Simulation summary

Calculations on ZrPd₂(112) (I4/mmm, No. 139) with r2SCAN meta-GGA yield an E_surf of 1.7 J/m2.